DFT results

Calculations on a C atom (bonded to H and 2 C; one of 3 alike) of intact adsorbed benzaldehyde on bare (111)-oriented copper surface (surface coverage 1.14 nm⁻²) with RPBE ΔSCF on r²SCAN+rVV10 geometries (remark: not checked against measurements) yield a core-level C 1s binding-energy shift (relative to C bonded to H and 2 C in gaseous benzaldehyde, a mean over 3 such atoms, after adding the adsorbate-free surface's work function) of -1.72 eV.
With PBEsol ΔSCF on r²SCAN+rVV10 geometries, we obtain for a C atom (in C10H24N3W; bonded to N and 3 C; one of 2 alike) of reacted W(NtBu)2(NMe2)2 (split into C10H24N3W (on Al and N) and C2H6N (on Al)) on bare AlN(10-10) (coverage 0.59 per nm²) (remark: not checked against measurements; other products may be lower) a core-level C 1s binding-energy shift (relative to C bonded to N and 3 C in gaseous W(NtBu)2(NMe2)2) of 0.23 eV.